{"compound": "one Kr atom on free-standing graphene with a six-atom hole (one ring) whose 6 rim atoms each carry one H", "system": "at the transition state for passing through", "method": "r²SCAN+rVV10", "maximum guest harmonic frequency in the rigid-sheet approximation [cm⁻¹]": 195, "harmonic wavenumber ν̃ of the 2nd highest guest mode (rigid membrane) [cm⁻¹]": 179}
{"compound": "atomic chlorine (one atom) on a pristine freestanding monolayer h-BN nanosheet", "system": "at the transition state for passing through", "method": "r²SCAN+rVV10", "remark": "bonds of the sheet break open", "maximum guest harmonic frequency in the rigid-sheet approximation [cm⁻¹]": 488, "harmonic wavenumber ν̃ of the 2nd highest guest mode (rigid membrane) [cm⁻¹]": 225}